When the 24 In atoms in amorphous 2:3:1 indium-gallium-zinc oxide (quenched sample no. 3, free of defects) is calculated with LAK on r2SCAN geometries (remark: such values missed their lab check, which had only other elements; a learned potential made the glass), the overall mean magnitude of the ¹¹⁵In NMR quadrupolar coupling C_Q is 203 MHz, the ¹¹⁵In QCC C_Q (mean magnitude over the 3 atoms with an oxygen coordination number of 5) is 293 MHz and the ¹¹⁵In QCC C_Q (mean magnitude over the 19 atoms with an oxygen coordination number of 6) is 178 MHz.
We ran LAK on r2SCAN geometries on the 42 In atoms in amorphous In-Ga-Zn oxide (In:Ga:Zn = 3:1:1) (defect-free, quenched sample 8) (remark: such values missed their lab check, which had only other elements; a learned potential made the glass) and found that its overall mean magnitude of the ¹¹⁵In NMR quadrupolar coupling C_Q is 190 MHz, its ¹¹⁵In QCC C_Q (mean magnitude over the 21 atoms with an oxygen coordination number of 5) is 199 MHz and its ¹¹⁵In QCC C_Q (mean magnitude over the 19 atoms with an oxygen coordination number of 6) is 188 MHz.
We ran r2SCAN with semicore states on the 24 In atoms in amorphous In-Ga-Zn oxide (In:Ga:Zn = 2:1:3) (defect-free, quenched sample 7) (remark: such values missed their lab check, which had only other elements; a learned potential made the glass) and found that its overall mean magnitude of the ¹¹⁵In NMR quadrupolar coupling C_Q is 225 MHz, its ¹¹⁵In QCC C_Q (mean magnitude over the 13 atoms with an oxygen coordination number of 5) is 246 MHz and its ¹¹⁵In QCC C_Q (mean magnitude over the 11 atoms with an oxygen coordination number of 6) is 200 MHz.
We ran LAK on r2SCAN geometries on the 18 In atoms in amorphous 1:2:1 indium-gallium-zinc oxide (quenched sample no. 8, free of defects) (remark: such values missed their lab check, which had only other elements; a learned potential made the glass) and found that its overall mean magnitude of the ¹¹⁵In NMR quadrupolar coupling C_Q is 215 MHz, its ¹¹⁵In QCC C_Q (mean magnitude over the 7 atoms with an oxygen coordination number of 5) is 257 MHz and its ¹¹⁵In QCC C_Q (mean magnitude over the 11 atoms with an oxygen coordination number of 6) is 189 MHz.
When the 24 In atoms in In-Ga-O in the amorphous phase (In:Ga at. ratio 1:2) (quenched sample no. 4, free of defects) is calculated with LAK on r2SCAN geometries (remark: such values missed their lab check, which had only other elements; a learned potential made the glass), the overall mean magnitude of the ¹¹⁵In NMR quadrupolar coupling C_Q is 203 MHz, the ¹¹⁵In QCC C_Q (mean magnitude over the 10 atoms with an oxygen coordination number of 5) is 210 MHz and the ¹¹⁵In QCC C_Q (mean magnitude over the 13 atoms with an oxygen coordination number of 6) is 198 MHz.
We ran LAK on r2SCAN geometries on the 12 In atoms in amorphous 1:4:1 indium-gallium-zinc oxide (quenched sample no. 7, free of defects) (remark: such values missed their lab check, which had only other elements; a learned potential made the glass) and found that its overall mean magnitude of the ¹¹⁵In NMR quadrupolar coupling C_Q is 180 MHz, its ¹¹⁵In QCC C_Q (mean magnitude over the 6 atoms with an oxygen coordination number of 5) is 168 MHz and its ¹¹⁵In QCC C_Q (mean magnitude over the 6 atoms with an oxygen coordination number of 6) is 193 MHz.
We ran DFT-r2SCAN on amorphous 2:1:2 indium-gallium-zinc oxide (defect-free) (remark: such values missed their lab check, which had only other elements; a learned potential made the glass) and found that its mean absolute C_Q(¹¹⁵In), avg. of 7 quenched samples is 198 MHz, its ¹¹⁵In NMR quadrupolar coupling C_Q (mean absolute value, minimum over 7 melt-quench models) is 189 MHz, its mean absolute C_Q(¹¹⁵In), max. of 7 quenched samples is 210 MHz and its 1σ configurational spread of the mean ¹¹⁵In quadrupole coupling magnitude C_Q among 7 quenched configurations is 9 MHz.